Simulation summary

Within r2SCAN, tetragonal Mn2BaAsP [I4mm] is found to have a valence-band separation Ev1 − Ev2 within the VBM spin channel of 0.05 eV.
Within r2SCAN+rVV10, tetragonal Bi3GdO4Br4 [P4mm] is found to have a valence-band separation Ev1 − Ev2 within the VBM spin channel of 0.00 eV.
Within r2SCAN+rVV10, monoclinic YAgKCl6 [C2] is found to have a valence-band separation Ev1 − Ev2 within the VBM spin channel of 0.14 eV.
Within r2SCAN, orthorhombic Al2NiS4 [Imma] is found to have a valence-band separation Ev1 − Ev2 within the VBM spin channel of 0.24 eV.
Within r2SCAN+U, tetragonal VScNaF6 [P4_2nm] is found to have a valence-band separation Ev1 − Ev2 within the VBM spin channel of 0.00 eV.
Within r2SCAN, SrAu(SeO3)2 [C2/c] is found to have a valence-band separation Ev1 − Ev2 within the VBM spin channel of 0.00 eV.
tetragonal Am2BeSi2O7 [P-42_1m] was studied in r2SCAN, where its valence-band separation Ev1 − Ev2 within the VBM spin channel equals 0.00 eV.
Within r2SCAN+U, monoclinic Ba2MnB2O6 [C2/m] is found to have a valence-band separation Ev1 − Ev2 within the VBM spin channel of 0.38 eV.
hexagonal AlMnGd3S7 [P6_3] was studied in r2SCAN, where its valence-band separation Ev1 − Ev2 within the VBM spin channel equals 0.00 eV.
Within r2SCAN+U, angelellite (Fe4O11As2) is found to have a valence-band separation Ev1 − Ev2 within the VBM spin channel of 0.00 eV.
Within r2SCAN+U, orthorhombic nickel carbonate [Pnma] is found to have a valence-band separation Ev1 − Ev2 within the VBM spin channel of 0.00 eV.
rhombohedral CoZn2Cs3F9 [R-3m] was studied in r2SCAN+U, where its valence-band separation Ev1 − Ev2 within the VBM spin channel equals 0.00 eV and its energy spacing ΔE between the α- and β-spin valence-band tops equals 0.76 eV.
Within r2SCAN+U+rVV10, orthorhombic Mn2K3Br3Cl4 [Immm] is found to have a valence-band separation Ev1 − Ev2 within the VBM spin channel of 0.00 eV.
Within r2SCAN+U, monoclinic FePbLi4O6 [C2] is found to have a valence-band separation Ev1 − Ev2 within the VBM spin channel of 0.59 eV.
Within r2SCAN+U, SrCoTaO5 [C2/c] is found to have a valence-band separation Ev1 − Ev2 within the VBM spin channel of 0.00 eV.
Within r2SCAN+U, monoclinic Fe2LuO4 [Pm] is found to have a valence-band separation Ev1 − Ev2 within the VBM spin channel of 0.09 eV.
Within r2SCAN+U+rVV10, hexagonal FeB3F12 [P6_3/m] is found to have a valence-band separation Ev1 − Ev2 within the VBM spin channel of 0.00 eV.
orthorhombic TaIrCsO6 [Imma] was studied in r2SCAN, where its valence-band separation Ev1 − Ev2 within the VBM spin channel equals 0.02 eV.
Within r2SCAN+U+rVV10, rhombohedral MnCaNa2Br6 [R3] is found to have a valence-band separation Ev1 − Ev2 within the VBM spin channel of 0.00 eV.
Within r2SCAN+U+rVV10, LiTl2TiBr6 [C2/m] is found to have a valence-band separation Ev1 − Ev2 within the VBM spin channel of 0.85 eV.
triclinic SnCr2KO8 [P1] was studied in r2SCAN+U, where its valence-band separation Ev1 − Ev2 within the VBM spin channel equals 1.89 eV.
orthorhombic NiMg14CaO16 [Pmmm] was studied in r2SCAN+U, where its valence-band separation Ev1 − Ev2 within the VBM spin channel equals 0.37 eV.
monoclinic RhBaKO3 [C2/m] was studied in r2SCAN, where its valence-band separation Ev1 − Ev2 within the VBM spin channel equals 0.01 eV.
Within r2SCAN, orthorhombic Ag2GeO4 [Fddd] is found to have a valence-band separation Ev1 − Ev2 within the VBM spin channel of 0.00 eV.
tetragonal MnCuRbTe2 [I-4m2] was studied in r2SCAN+rVV10, where its valence-band separation Ev1 − Ev2 within the VBM spin channel equals 0.29 eV.
cubic double perovskite OsLuBa2O6 was studied in r2SCAN, where its valence-band separation Ev1 − Ev2 within the VBM spin channel equals 0.30 eV.
Within r2SCAN+rVV10, rhombohedral USc3Tl4Se8 [R-3m] is found to have a valence-band separation Ev1 − Ev2 within the VBM spin channel of 0.00 eV.
monoclinic VMnO4 [C2/m] was studied in r2SCAN+U, where its valence-band separation Ev1 − Ev2 within the VBM spin channel equals 0.00 eV.
triclinic CoRb4O4 [P-1] was studied in r2SCAN+U, where its valence-band separation Ev1 − Ev2 within the VBM spin channel equals 0.00 eV.
orthorhombic nickel nitrate [Pmn2_1] was studied in r2SCAN+U, where its valence-band separation Ev1 − Ev2 within the VBM spin channel equals 0.00 eV.
rhombohedral UHo3Rb3S8 [R-3m] was studied in r2SCAN+rVV10, where its valence-band separation Ev1 − Ev2 within the VBM spin channel equals 0.06 eV.
CmHPo [P-6m2] was studied in r2SCAN, where its valence-band separation Ev1 − Ev2 within the VBM spin channel equals 0.00 eV.